Computed values

We ran TPSS on L12 Fe₃Ge and found that its net magnetic moment is 1.66 μB per atom. When Fe3Ge (Pm-3m) is measured, the saturation moment per atom is 1.65 μB (cubic L1_2 (ε1), 0 K).